Q: What does r2SCAN+rVV10 give for a surface Cu atom (bonded to 9 Cu, and to Al of the adsorbate; level with the adsorbate-free surface's top heavy atom) beside intact adsorbed AlH3(NMe3) on bare Cu(111) slab (adsorbed at an areal density of 1.14/nm²) (remark: at best metastable, as a reacted form is lower)?
A: The shortest bond length Cu-Cu is 2.47 Å, the longest bond length Cu-Cu is 2.57 Å and the bond length Cu-Al (to the adsorbate) is 2.74 Å.